Calculated properties

| Formula | Space group | Method | Result |
|---|---|---|---|
| Cr3Al2CuSe8 | No. 160 | r2SCAN | net magnetic moment μ 0.00 μ_B/atom |
| PBr5 | Pbcm | r²SCAN+rVV10 | heat capacity per unit mass at constant volume and 298 K 0.323 kJ/(kg K) |